Relaxed structures from a DFT study of these cases:
- a 2-atom Bi cluster on bare C54-TiSi2(001)
- a single Bi adatom on bare C54-TiSi2(001)
- a 3-atom Bi cluster on bare C54-TiSi2(001)

They can include metastable forms and reference structures, such as a clean host or a free molecule. Learned potentials proposed many of the starting structures, and made any amorphous part.

A slab (Bi3Si64Ti32), relaxed in PBEsol with the first 48 atoms held:
99
Lattice="12.5473 0 0 -1.763 12.492 0 0 0 25" pbc="T T F"
Si 4.962 0.254 2
Ti 2.242 0.781 2
Si 12.07 1.307 2
Si 9.447 1.816 2
Ti 6.727 2.342 2
Si 4.008 2.869 2
Si 1.384 3.377 2
Ti 11.212 3.904 2
Si 8.493 4.43 2
Si 5.869 4.938 2
Ti 3.15 5.465 2
Si 0.43 5.992 2
Si 10.354 6.5 2
Ti 7.634 7.027 2
Si 4.915 7.553 2
Si 2.292 8.062 2
Ti -0.428 8.588 2
Si 9.4 9.115 2
Si 6.776 9.623 2
Ti 4.057 10.15 2
Si 1.338 10.676 2
Si -1.286 11.184 2
Ti 8.542 11.711 2
Si 5.822 12.238 2
Ti 0 0 4.127
Si 9.828 0.527 4.127
Si 7.204 1.035 4.127
Ti 4.485 1.562 4.127
Si 1.765 2.088 4.127
Si 11.689 2.596 4.127
Ti 8.97 3.123 4.127
Si 6.25 3.65 4.127
Si 3.627 4.158 4.127
Ti 0.907 4.684 4.127
Si 10.735 5.211 4.127
Si 8.111 5.719 4.127
Ti 5.392 6.246 4.127
Si 2.673 6.773 4.127
Si 0.049 7.281 4.127
Ti 9.877 7.807 4.127
Si 7.158 8.334 4.127
Si 4.534 8.842 4.127
Ti 1.814 9.369 4.127
Si -0.905 9.896 4.127
Si 9.019 10.404 4.127
Ti 6.299 10.93 4.127
Si 3.58 11.457 4.127
Si 0.956 11.965 4.127
Ti 2.702 3.128 6.236
Si 4.501 5.174 6.245
Si 0.913 8.31 6.239
Si 2.715 10.431 6.244
Ti 6.264 0.004 6.262
Si 3.54 0.572 6.261
Si 0.921 1.076 6.263
Ti 10.765 1.567 6.337
Si 8.03 2.084 6.275
Si 5.409 2.571 6.266
Si -0.06 3.654 6.294
Si 9.908 4.17 6.293
Ti 7.182 4.683 6.267
Si 1.878 5.675 6.272
Ti -0.866 6.241 6.286
Si 8.961 6.773 6.264
Si 6.295 7.285 6.269
Ti 3.601 7.812 6.306
Si 10.805 8.812 6.251
Ti 8.081 9.365 6.277
Si 5.382 9.931 6.323
Ti 0.007 10.94 6.309
Si 9.852 11.479 6.256
Si 7.219 11.955 6.31
Si 4.16 6.343 8.339
Ti 1.542 7.056 8.349
Si 0.561 9.458 8.348
Ti 10.453 10.168 8.33
Si 5.69 1.301 8.369
Si 3.077 1.849 8.394
Ti 0.4 2.372 8.438
Si 9.988 2.82 8.426
Si 7.589 3.304 8.376
Ti 4.962 3.869 8.399
Si -0.011 5.051 8.388
Ti 9.357 5.461 8.411
Si 6.687 6.063 8.369
Si 11.175 7.598 8.371
Si 8.578 8.014 8.368
Ti 5.827 8.582 8.414
Si 3.083 9.306 8.372
Si 7.891 10.709 8.4
Si 4.72 11.227 8.435
Ti 2.128 11.737 8.361
Si -0.55 12.383 8.364
Si 11.25 0.183 8.502
Ti 8.427 0.749 8.45
Si 2.349 4.318 8.473
Bi 11.172 4.117 10.487
Bi 6.315 10.876 10.538
Bi 10.133 1.087 10.821
